First-principles data

Q: What does r²SCAN on HSE06 geometries give for a nearest-neighbor C<sub>N</sub>–C<sub>N</sub> pair in wurtzite AlN (charge -1, spin 1/2, about Cs symmetry, nucleus: Al with 3 N at 1.89 to 1.92 Å and 1 C at 1.92 Å, 1.92 Å from the atom with the most spin, mean of 2 alike) (remark: the isotropic part lacks core polarization)?
A: The ²⁷Al isotropic hyperfine coupling constant is 7.26 MHz and the ²⁷Al dipolar hyperfine coupling b (A<sub>∥</sub> = a<sub>iso</sub> + 2b) is 4.50 MHz.